Q: What does ωB97X-D3(BJ) give for the gas-phase ligand-exchange reaction GeH2Cl2 + BH3 → GeH3Cl + BH2Cl?
A: The molar reaction entropy ΔrS at T = 298 K and p = 1 bar is 9.6 J/(mol K) and the zero-point vibrational energy contribution to the heat of reaction is 2.1 kJ mol⁻¹.

Task: estimate the ωB97X-D3(BJ) result for the gas-phase ligand exchange Ni(CH2CHCH2)Cp + Al(CH3)3 → Ni(CH2CHCH2)(CH3) + Al(CH3)2Cp.
Answer: molar reaction entropy ΔrS at T = 298 K and p = 1 bar 19.4 J/(mol K)

Task: estimate the ωB97X-D3(BJ) result for the gas-phase ligand exchange NbH3Cp2 + AlH3 → NbH4Cp + AlH2Cp.
Answer: molar reaction entropy ΔrS at T = 298 K and p = 1 bar 73.9 J/(mol K) and zero-point vibrational energy contribution to the heat of reaction -8.2 kJ mol⁻¹

Q: What does ωB97X-D3(BJ) give for the gas-phase reaction BCl(OH)2 + H2O → B(OH)3 + HCl?
A: The molar reaction entropy ΔrS at T = 298 K and p = 1 bar is -13.6 J/(mol K) and the zero-point vibrational energy contribution to the heat of reaction is -2.1 kJ mol⁻¹.

Task: estimate the ωB97X-D3(BJ) result for the gas-phase ligand exchange WOF4 + TiCl4 → WOClF3 + TiCl3F.
Answer: molar reaction entropy ΔrS at T = 298 K and p = 1 bar 23.5 J/(mol K) and zero-point vibrational energy contribution to the heat of reaction -0.2 kJ mol⁻¹

Task: estimate the ωB97X-D3(BJ) result for the gas-phase reaction ScBr3 + H2O2 → Sc(OOH)Br2 + HBr.
Answer: molar reaction entropy ΔrS at T = 298 K and p = 1 bar -6.6 J/(mol K) and zero-point vibrational energy contribution to the heat of reaction -9.7 kJ mol⁻¹

Task: estimate the ωB97X-D3(BJ) result for the gas-phase ligand-exchange reaction WH(CH3)5 + BH3 → WH2(CH3)4 + BH2CH3.
Answer: molar reaction entropy ΔrS at T = 298 K and p = 1 bar 34.1 J/(mol K) and zero-point vibrational energy contribution to the heat of reaction 1.1 kJ mol⁻¹

Task: estimate the PBE0-D3(BJ) result for the gas-phase reaction TiI4 + NH3 → TiI3(NH2) + HI (remark: not checked against measurements).
Answer: ΔS of reaction at T = 298 K and p = 1 bar 32 J/(mol K)

Task: estimate the ωB97X-D3(BJ) result for the gas-phase reaction MoCl4 + CH3CH2OH → Mo(CH3CH2O)Cl3 + HCl.
Answer: molar reaction entropy ΔrS at T = 298 K and p = 1 bar -2.9 J/(mol K) and zero-point vibrational energy contribution to the heat of reaction -10.5 kJ mol⁻¹

Task: estimate the ωB97X-D3(BJ) result for the formation of Al(C2H4)(C2H5)2 and NH3 from Al(C2H5)3 and NH2 via gas-phase abstraction.
Answer: molar reaction entropy ΔrS at T = 298 K and p = 1 bar -7.2 J/(mol K) and zero-point vibrational energy contribution to the heat of reaction 8.1 kJ mol⁻¹

Q: What does ωB97X-D3(BJ) give for the gas-phase ligand exchange Rh(cod)Cp + Al(CH3)3 → Rh(CH3)(cod) + Al(CH3)2Cp (cod: 1,5-cyclooctadiene)?
A: The molar reaction entropy ΔrS at T = 298 K and p = 1 bar is 15.4 J/(mol K).

Task: estimate the ωB97X-D3(BJ) result for the formation of RhHCl3F from RhCl3 and HF by gas-phase oxidative addition (remark: a ground state's spin is unsure; a species has a lower, rearranged form).
Answer: molar reaction entropy ΔrS at T = 298 K and p = 1 bar -123.4 J/(mol K) and zero-point vibrational energy contribution to the heat of reaction 2.8 kJ mol⁻¹

Task: estimate the ωB97X-D3(BJ) result for the gas-phase ligand-exchange reaction PtH2F4 + BH3 → PtH3F3 + BH2F (remark: a species has a lower, rearranged form).
Answer: molar reaction entropy ΔrS at T = 298 K and p = 1 bar 26.7 J/(mol K) and zero-point vibrational energy contribution to the heat of reaction 0.5 kJ mol⁻¹